Simulation summary

rigid-ion Morse (force field) gives Ti$_2$SrBaO$_6$ in Fm$\bar{3}$m (remark: doubtful: the cell and its end members may not have kept one structure) a ΔE$_{mix}$ vs. Pm$\bar{3}$m SrTiO$_3$ and Pm$\bar{3}$m BaTiO$_3$ of 5.880 meV/atom.